DFT results

Al6P3As2Sb [Pmm2, orthorhombic]; r2SCAN; formation energy per atom -0.59 eV atom⁻¹